Calculated properties

| Formula | Space group | System | Functional | Remark | Closest bismuth–nitrogen distance, charge state +2 [Å] | off-center displacement of Bi (charge state +2) [Å] | Closest bismuth–nitrogen distance, charge state +1 [Å] | off-center displacement of Bi (charge state +1) [Å] | Closest bismuth–nitrogen distance, charge state 0 [Å] | off-center displacement of Bi (charge state 0) [Å] |
|---|---|---|---|---|---|---|---|---|---|---|
| monoclinic Al₇BN₈ | Cm | Bi on the B site, alloy with ordered site occupancies | DD-RSH-CAM | this charge state isn't settled | 2.08 | 0.08 | 2.17 | 0.11 | 2.25 | 0.13 |